Computed values

With r2SCAN, we obtain for BaVN2 in Cmce an E_g (r2SCAN, no SOC) of 0.33 eV.
With r2SCAN, we obtain for Li3VS4 in P-43m an E_g (r2SCAN, no SOC) of 2.16 eV.
Calculations on C19H13BrO in P-1 with r2SCAN yield an E_g (r2SCAN, no SOC) of 2.35 eV.
Calculations on HAs2PO6 in P21/c with r2SCAN yield an E_g (r2SCAN, no SOC) of 4.57 eV.
With r2SCAN, we obtain for ordered TlSe0.5S0.5 in Fmmm an E_g (r2SCAN, no SOC) of 0.33 eV.
With r2SCAN, we obtain for Ag2ZrF6 in C2/c an E_g (r2SCAN, no SOC) of 2.72 eV.
With r2SCAN, we obtain for BiScTe3 in R3m an E_g (r2SCAN, no SOC) of 1.02 eV.
With r2SCAN, we obtain for Sc2TiO5 in Pnma an E_g (r2SCAN, no SOC) of 3.65 eV.
Calculations on Ba3Al2S6 in C2/c with r2SCAN yield an E_g (r2SCAN, no SOC) of 3.43 eV.
With r2SCAN, we obtain for PbUV2O9 in P21/c an E_g (r2SCAN, no SOC) of 2.47 eV.
Calculations on MgCdSeS in R3m with r2SCAN yield an E_g (r2SCAN, no SOC) of 1.92 eV.
Calculations on BaCu2SiSe3S in P1 with r2SCAN yield an E_g (r2SCAN, no SOC) of 1.40 eV.